First-principles data

According to r2SCAN meta-GGA, dibarium ferrite in No. 8 has a net spin moment of 0.00 Bohr magnetons per atom.
According to r2SCAN+U, CoSrGe₂O₆ in No. 173 (remark: the magnetic order is undecided) has a net spin moment of 0.30 Bohr magnetons per atom.
According to DFT (PBE), hcp rhenium has a net spin moment of 0.00 Bohr magnetons per atom.
According to r2SCAN+U, AlMn₂SbO₆ in No. 146 has a net spin moment of 0.00 Bohr magnetons per atom.
At the r2SCAN meta-GGA level, MnFeSi2N4 in P21 shows a net spin moment of 0.00 Bohr magnetons per atom.
At the DFT (PBE) level, Ir₂Yb in No. 227 shows a net spin moment of 0.08 Bohr magnetons per atom.
According to r2SCAN+rVV10, PtTl₂Se₂ in No. 65 has a net spin moment of 0.00 Bohr magnetons per atom.
According to r2SCAN meta-GGA, Cr₅KO₂N₄ in No. 164 (remark: the magnetic order is undecided) has a net spin moment of 0.25 Bohr magnetons per atom.